LAK + Boltzmann transport with a constant mean free path predicts that Mo3 N1 Ni2 (P4_132) (r2SCAN structure) (remark: not checked against measurements) has a transverse orbital magnetoresistance Δρ/ρ (averaged over three axes, with field times mean free path at 100 T nm) of 2.6 %, a transverse orbital magnetoresistance Δρ/ρ (averaged over three axes, with field times mean free path at 1000 T nm) of 68 %, a longitudinal orbital magnetoresistance Δρ/ρ (averaged over three axes, with field times mean free path at 100 T nm) of 1.5 % and a longitudinal orbital magnetoresistance Δρ/ρ (averaged over three axes, with field times mean free path at 1000 T nm) of 23 %.
optB88-vdW//rev-vdW-DF2 gives SiI4(ads) on TaSi2(10-12) with Si termination (remark: the same calculation in rev-vdW-DF2 missed its lab check on binding energies; some starts fell apart, so it may be short-lived) a harmonic free energy of adsorption at 10 Pa (200 °C) of 0.45 eV, a harmonic free energy of adsorption at 10 Pa (300 °C) of 0.71 eV and a harmonic free energy of adsorption at 10 Pa (400 °C) of 0.96 eV.
PBEsol + Boltzmann transport with a constant mean free path predicts that PtSbS (P213) (r2SCAN structure) (remark: not checked against measurements) has a transverse orbital magnetoresistance Δρ/ρ (averaged over three axes, with field times mean free path at 100 T nm) of 1.8 %, a transverse orbital magnetoresistance Δρ/ρ (averaged over three axes, with field times mean free path at 1000 T nm) of 52 %, a longitudinal orbital magnetoresistance Δρ/ρ (averaged over three axes, with field times mean free path at 100 T nm) of 0.69 % and a longitudinal orbital magnetoresistance Δρ/ρ (averaged over three axes, with field times mean free path at 1000 T nm) of 17 %.
DFT (PBEsol) gives LuCd3 (Cmcm) (r2SCAN structure, axes c < a < b) a ballistic conductance per area (across the (111) plane) of 0.530 ×10¹⁵ S/m².
PBE0-D3(BJ)//ωB97X-D3(BJ) predicts that the product complex of the gas-phase ligand exchange Rh(acac)(cod) + BH3 → RhH(cod) + BH2OC(CH3)(CHC(CH3)(O)) (singlet; acac: acetylacetonate, cod: 1,5-cyclooctadiene) (remark: not checked against measurements) has an enthalpy at 298 K relative to the separated reactants of -126.1 kJ/mol.
RPBE predicts that the Ti atom occupying one Sc site at a Σ11 (113)/[1-10] symmetric tilt grain boundary in Cu3Au-type Al3Sc (one solute atom per 1.11 nm²) (remark: not checked against measurements) has a Rice-Wang change in the work of separation per solute atom (negative if embrittling) (solute at its most stable site on either fracture surface) of 0.04 eV.
DFT (r2SCAN) predicts that a Si dangling bond (backed by two Ge and one O) with added NH2 near the interface of HfO2/SiO2 on Si0.75Ge0.25(001) strained to Si (0.4 Å into the Si0.75Ge0.25 from interface 4, the lower (001) face of Si0.75Ge0.25 against SiO2) (remark: one site in one model; this method missed its lab check) has a N-H bond length (charge state 0) of 1.009 Å, a harmonic N-H stretch wavenumber (charge state 0) of 3587 cm-1, an anharmonic N-H stretch wavenumber (charge state 0) of 3445 cm-1, a harmonic N-D stretch wavenumber (charge state 0) of 2621 cm-1 and an anharmonic N-D stretch wavenumber (charge state 0) of 2545 cm-1.
LAK on r2SCAN geometries predicts that an O atom (bonded to 2 In and 1 Ga at 1.85 to 2.34 Å) in amorphous In-Ga-Zn-O (In:Ga:Zn = 2:1:3) (defect-free, quenched sample 1) (remark: such values missed their lab check; a learned potential made the glass) has a quadrupole coupling C_Q of ¹⁷O of -4.90 MHz.